cubic SiGe(110) covered by orthorhombic perovskite NaMgF₃(001) / r2SCAN+rVV10 / ideal work of separation (W_sep): 0.930 J m⁻² / shortest interatomic distance across the interface: 1.80 Å / interfacial dipole energy: -2.21 eV
orthorhombic MgTe₂O₅(010) covered by trigonal La₂O₃(011̄1) / r2SCAN+rVV10 / ideal work of separation (W_sep): 1.04 J m⁻² / shortest interatomic distance across the interface: 2.03 Å / interfacial dipole energy: -1.68 eV
orthorhombic Ca₂Sn(001) on top of cubic SrO(100) / r2SCAN+rVV10 with HSE06 band edges / valence band lineup (film measured from the substrate): 4.26 eV / conduction band lineup (film measured from the substrate): -0.140 eV
rhombohedral GeSb₂Te₄(0001) on top of orthorhombic PdP₂O₆(210) / r2SCAN+rVV10 with HSE06 band edges / valence band lineup (film measured from the substrate): 2.02 eV / conduction band lineup (film measured from the substrate): -1.71 eV
Fe(110) on V2C(111) (ζ-Fe2N structure) / r2SCAN+rVV10 / separation work: 4.02 J m⁻² / metal–substrate work of adhesion W_a (not exceeding 2σ_metal): 4.02 J m⁻² / contact angle θ: 65.5 ° / equilibrium interface separation d_eq: 0.947 Å
cubic C(111) covered by cubic GaP(111)B / r2SCAN+rVV10 / shortest interatomic distance across the interface: 1.86 Å
HfSb on amorphous HfO2 / r²SCAN (remark: a learned potential made the glass; this method failed a lab check: effective work function on HfO₂) / effective work function of the metal on the dielectric: 3.71 eV
Hf(0001) on a Sr-terminated SrHfO₃(101) substrate / r2SCAN+rVV10 with HSE06 band edges / n-type Schottky barrier: 1.43 eV
antimonene monolayer contacted by Ti₂CCl₂ / r2SCAN+rVV10 with HSE06 band edges (remark: this method failed a lab check: a barrier's change between two contacts, against spectra) / n-type Schottky barrier: 1.01 eV / p-type Schottky barrier: 0.457 eV
rhombohedral Rb₂CaHf₃O₈ [R3̄m] / r²SCAN / volume: 18 Å^3/atom
Fm-3m NaH(100) on R-3 MnTiO3(01-12) / r2SCAN+rVV10 with HSE06 band edges / valence band lineup (film measured from the substrate): -1.04 eV / conduction band lineup (film measured from the substrate): 0.503 eV
trigonal AlPO₄(0001) on top of SiO₂(101) (P4₁2₁2) / r2SCAN+rVV10 with HSE06 band edges / conduction band lineup (film measured from the substrate): -0.458 eV